Simulation summary

compound & space group & theory & magnetic moment [μB per atom] \\
\hline
MgB12H9 & C2/m & r2SCAN & 0.0 \\